Simulation summary

Mg5Ga2Sn2 [Cmce, no. 64] | r²SCAN | states at the Fermi level per eV per atom of its element (Ga 4s): 0.070 | states at the Fermi level per eV per atom of its element (Ga 4p): 0.70 | states at the Fermi level per eV per atom of its element (Sn 5s): 0.055 | states at the Fermi level per eV per atom of its element (Sn 5p): 0.54
Sc2ZrAu3 [P2/m, no. 10] | r²SCAN | states at the Fermi level per eV per atom of its element (Sc 3d): 0.85 | states at the Fermi level per eV per atom of its element (Zr 4d): 1.34 | states at the Fermi level per eV per atom of its element (Au 5d): 0.10
Hf6Pd7Ga16 [Fm-3m] | r²SCAN | states at the Fermi level per eV per atom of its element (Hf 5d): 0.30 | states at the Fermi level per eV per atom of its element (Pd 4d): 0.074 | states at the Fermi level per eV per atom of its element (Ga 4s): 0.021 | states at the Fermi level per eV per atom of its element (Ga 4p): 0.11
Hf2ZrPd9 [P4/mmm] | r²SCAN | states at the Fermi level per eV per atom of its element (Hf 5d): 0.26 | states at the Fermi level per eV per atom of its element (Zr 4d): 0.57 | states at the Fermi level per eV per atom of its element (Pd 4d): 0.043
NiAu2Bi4 [R-3m, no. 166] | r2SCAN+rVV10 | states at the Fermi level per eV per atom of its element (Ni 3d): 0.57 | states at the Fermi level per eV per atom of its element (Au 5d): 0.12 | states at the Fermi level per eV per atom of its element (Bi 6s): 0.033 | states at the Fermi level per eV per atom of its element (Bi 6p): 0.60
PdPt7Si2 [I4/mmm, no. 139] | r²SCAN | states at the Fermi level per eV per atom of its element (Pd 4d): 0.65 | states at the Fermi level per eV per atom of its element (Pt 5d): 0.45 | states at the Fermi level per eV per atom of its element (Si 3p): 0.18
Ba2Ga3Al5 [P-4m2] | r²SCAN | states at the Fermi level per eV per atom of its element (Ba 5d): 0.18 | states at the Fermi level per eV per atom of its element (Ga 4s): 0.038 | states at the Fermi level per eV per atom of its element (Ga 4p): 0.18 | states at the Fermi level per eV per atom of its element (Al 3p): 0.17
Fe4Co8GaSi3 [R-3m, no. 166] | r²SCAN | states at the Fermi level per eV per atom of its element (Fe 3d): 0.060 | states at the Fermi level per eV per atom of its element (Co 3d): 0.11 | states at the Fermi level per eV per atom of its element (Ga 4s): 0.032 | states at the Fermi level per eV per atom of its element (Ga 4p): 0.19 | states at the Fermi level per eV per atom of its element (Si 3p): 0.19
Ca3RhAu2 [Pnma] | r²SCAN | states at the Fermi level per eV per atom of its element (Ca 3d): 0.32 | states at the Fermi level per eV per atom of its element (Rh 4d): 0.52 | states at the Fermi level per eV per atom of its element (Au 5d): 0.058
Rb2CrBr6 [Fm-3m, no. 225] | r2SCAN+U+rVV10 | states at the Fermi level per eV per atom of its element (Cr 3d): 0.19 | states at the Fermi level per eV per atom of its element (Br 4p): 1.23
Ni6SbSe2 [I4mm, no. 107] | r²SCAN | states at the Fermi level per eV per atom of its element (Ni 3d): 0.65 | states at the Fermi level per eV per atom of its element (Sb 5s): 0.032 | states at the Fermi level per eV per atom of its element (Sb 5p): 0.32 | states at the Fermi level per eV per atom of its element (Se 4p): 0.41
V2Os2Al [I4/mmm, no. 139] | r²SCAN | states at the Fermi level per eV per atom of its element (V 3d): 0.34 | states at the Fermi level per eV per atom of its element (Os 5d): 0.23 | states at the Fermi level per eV per atom of its element (Al 3p): 0.049
Ba4PtAu [P4/mmm, no. 123] | r²SCAN | states at the Fermi level per eV per atom of its element (Ba 5d): 0.66 | states at the Fermi level per eV per atom of its element (Pt 5d): 0.049 | states at the Fermi level per eV per atom of its element (Au 5d): 0.017
LaTiP2 [R-3m, no. 166] | r²SCAN | states at the Fermi level per eV per atom of its element (La 5d): 0.39 | states at the Fermi level per eV per atom of its element (La 4f): 0.12 | states at the Fermi level per eV per atom of its element (Ti 3d): 1.37 | states at the Fermi level per eV per atom of its element (P 3p): 0.11
SrMgRh [I4/mmm, no. 139] | r²SCAN | states at the Fermi level per eV per atom of its element (Sr 4d): 0.48 | states at the Fermi level per eV per atom of its element (Rh 4d): 0.35
Y5Mo2C7 [Cmmm, no. 65] | r²SCAN | states at the Fermi level per eV per atom of its element (Y 4d): 0.24 | states at the Fermi level per eV per atom of its element (Mo 4d): 0.73 | states at the Fermi level per eV per atom of its element (C 2p): 0.069
YNiGe2 [Cmcm, no. 63] | r²SCAN | states at the Fermi level per eV per atom of its element (Y 4d): 0.47 | states at the Fermi level per eV per atom of its element (Ni 3d): 0.45 | states at the Fermi level per eV per atom of its element (Ge 4s): 0.057 | states at the Fermi level per eV per atom of its element (Ge 4p): 0.23
Ag2ScF6 [Pnnm, no. 58] | r²SCAN | states at the Fermi level per eV per atom of its element (Ag 4d): 0.33 | states at the Fermi level per eV per atom of its element (Sc 3d): 0.013 | states at the Fermi level per eV per atom of its element (F 2p): 0.038
BaSrCa2Rh [P4/mmm] | r²SCAN | states at the Fermi level per eV per atom of its element (Ba 5d): 0.72 | states at the Fermi level per eV per atom of its element (Sr 4d): 0.50 | states at the Fermi level per eV per atom of its element (Ca 3d): 0.28 | states at the Fermi level per eV per atom of its element (Rh 4d): 0.12
NiHfTe2 [Cmce, no. 64] | r2SCAN+rVV10 | states at the Fermi level per eV per atom of its element (Ni 3d): 0.16 | states at the Fermi level per eV per atom of its element (Hf 5d): 0.20 | states at the Fermi level per eV per atom of its element (Te 5s): 0.004 | states at the Fermi level per eV per atom of its element (Te 5p): 0.14
Y2FeCo3Si4 [P-4m2, no. 115] | r²SCAN | states at the Fermi level per eV per atom of its element (Y 4d): 0.44 | states at the Fermi level per eV per atom of its element (Fe 3d): 0.77 | states at the Fermi level per eV per atom of its element (Co 3d): 0.55 | states at the Fermi level per eV per atom of its element (Si 3p): 0.15
Sr6PtAu3 [P2_1/c, no. 14] | r²SCAN | states at the Fermi level per eV per atom of its element (Sr 4d): 0.50 | states at the Fermi level per eV per atom of its element (Pt 5d): 0.051 | states at the Fermi level per eV per atom of its element (Au 5d): 0.023
YMgZn [P63/mmc] | r²SCAN | states at the Fermi level per eV per atom of its element (Y 4d): 1.22 | states at the Fermi level per eV per atom of its element (Zn 3d): 0.012
La8CoRh2Cu [P2/m, no. 10] | r²SCAN | states at the Fermi level per eV per atom of its element (La 5d): 1.00 | states at the Fermi level per eV per atom of its element (La 4f): 0.091 | states at the Fermi level per eV per atom of its element (Co 3d): 0.37 | states at the Fermi level per eV per atom of its element (Rh 4d): 0.16 | states at the Fermi level per eV per atom of its element (Cu 3d): 0.077
Tl4Br3F2 [C2/m, no. 12] | r2SCAN+rVV10 | states at the Fermi level per eV per atom of its element (Tl 6s): 0.36 | states at the Fermi level per eV per atom of its element (Tl 6p): 0.034 | states at the Fermi level per eV per atom of its element (Br 4p): 0.66 | states at the Fermi level per eV per atom of its element (F 2p): 0.098
BaAg2ScSe4 [I222, no. 23] | r2SCAN+rVV10 | states at the Fermi level per eV per atom of its element (Ag 4d): 0.20 | states at the Fermi level per eV per atom of its element (Ba 5d): 0.027 | states at the Fermi level per eV per atom of its element (Sc 3d): 0.14 | states at the Fermi level per eV per atom of its element (Se 4p): 0.35
La2Rh4SnGe3 [P-4m2, no. 115] | r²SCAN | states at the Fermi level per eV per atom of its element (La 5d): 0.67 | states at the Fermi level per eV per atom of its element (La 4f): 0.082 | states at the Fermi level per eV per atom of its element (Rh 4d): 0.49 | states at the Fermi level per eV per atom of its element (Sn 5s): 0.036 | states at the Fermi level per eV per atom of its element (Sn 5p): 0.42 | states at the Fermi level per eV per atom of its element (Ge 4s): 0.054
Y2CoPt [Pmc2_1, no. 26] | r²SCAN | states at the Fermi level per eV per atom of its element (Y 4d): 0.57 | states at the Fermi level per eV per atom of its element (Co 3d): 0.54 | states at the Fermi level per eV per atom of its element (Pt 5d): 0.13
BaLaIn [P4/nmm, no. 129] | r²SCAN | states at the Fermi level per eV per atom of its element (Ba 5d): 0.57 | states at the Fermi level per eV per atom of its element (La 5d): 0.73 | states at the Fermi level per eV per atom of its element (La 4f): 0.11 | states at the Fermi level per eV per atom of its element (In 5s): 0.024 | states at the Fermi level per eV per atom of its element (In 5p): 0.66
PrOs2 [P6_3/mmc, no. 194] | r²SCAN | states at the Fermi level per eV per atom of its element (Pr 5d): 0.38 | states at the Fermi level per eV per atom of its element (Os 5d): 1.16
Ti5Sn3Se [P6_3/mcm, no. 193] | r²SCAN | states at the Fermi level per eV per atom of its element (Ti 3d): 0.91 | states at the Fermi level per eV per atom of its element (Sn 5s): 0.003 | states at the Fermi level per eV per atom of its element (Sn 5p): 0.056 | states at the Fermi level per eV per atom of its element (Se 4p): 0.051
Ca2La2Zn3 [R-3m, no. 166] | r²SCAN | states at the Fermi level per eV per atom of its element (Ca 3d): 0.42 | states at the Fermi level per eV per atom of its element (La 5d): 0.89 | states at the Fermi level per eV per atom of its element (La 4f): 0.088 | states at the Fermi level per eV per atom of its element (Zn 3d): 0.008